Simulation summary

[rev-vdW-DF2//r2SCAN+rVV10] amorphous Si3N4 with 4.3 F and 4.3 NH per nm², etch step (*N)SiF3 + Cl(g) → *N• + SiClF3(g) (Cl• breaking the last Si-N back bond, from the Si side; once the site has reacted with 2 HF), at a site where one Si atom starts bonded to F at 1.57, F at 1.58, F at 1.58, N at 1.67 Å, 1.16 nm² cell (remark: not checked against measurements; its edge-sharing tetrahedra may be unusually reactive; one patch of a glass that a learned potential made; one site of one small amorphous model; the product is barely a minimum; the surface is metastable, as it has a lower form): reaction energy of the product desorption step = 0.38 eV
[RPBE//r2SCAN+rVV10] SiO₂(101) (α-cristobalite, 4.9 F/nm²), etch step (*O)SiF3 + ClF3(g) → *OClF2 + SiF4(g) (ClF3 breaking the last Si-O back bond; once the site has reacted with 2 HF), computational cell spanning 1.63 nm² in the surface plane (remark: not checked against measurements; a better way to the gas may need less; other bonds change too): energy required to desorb the volatile reaction product = -0.24 eV
[HSE06-D3(BJ)//r2SCAN+rVV10] clean monoclinic ZrO₂(001) surface, etch step *Zr + *OH + HCl(g) → *Zr-Cl + H2O(g) (HCl turning OH into H2O; once the site has reacted with 1 HCl), computational cell spanning 1.07 nm² in the surface plane (remark: not checked against measurements; includes a rearrangement after desorption; the reference surface relaxed to a lower form; the surface is metastable, as it has a lower form): energy required to desorb the volatile reaction product = 0.06 eV
[HSE06-D3(BJ)//r2SCAN+rVV10 with a ωB97M-V cluster correction] (2×1) Si₀.₅Ge₀.₅(100) with one hydrogen atom chemisorbed on each atom of the surface dimers, etch step (*Ge)2(*SiH)Ge• + Cl2(g) → (*Ge)2(*SiH)GeCl + Cl(g) (the dangling bond taking Cl from Cl2), computational cell spanning 1.22 nm² in the surface plane (remark: not checked against measurements; one random arrangement of the alloy; other bonds change too): energy required to desorb the volatile reaction product = 1.60 eV
[r2SCAN+rVV10] MgCl₂(10-14) slab, ligand transfer Cl* + SiI(CH3)3 → I* + SiCl(CH3)3, which hands I to a top Mg atom (originally bonded to 5 Cl), simulation cell with a 1.56 nm² cross-section parallel to the surface (remark: not checked against measurements; includes a rearrangement after desorption): reaction energy of the product desorption step = -0.01 eV
[rev-vdW-DF2//r2SCAN+rVV10] bare GeO₂ rutile (110), etch step *OH + *OH → *O + H2O(g) (H2O forming from OH and a neighbouring OH; once the site has reacted with 2 HF), computational cell spanning 1.07 nm² in the surface plane (remark: not checked against measurements; a better way to the gas may need less; sensitive to the slab's thickness): energy required to desorb the volatile reaction product = 1.79 eV
[r2SCAN+rVV10] GaN(0001), with three Cl for every four top Ga atoms, etch step *GaCl2 + *N + HF(g) + HF(g) → *GaCl2-F + *N-H + HF(g), where F is shared with Ga and Ga (HF splitting its H-F bond over GaCl2 and N, with a second HF as the proton's relay), 1.05 nm² cell (remark: not checked against measurements; a better way to the gas may need less; other bonds change too; the polar slab has an unscreened field; the product isn't quite the equation's): reaction energy of the product desorption step = 0.21 eV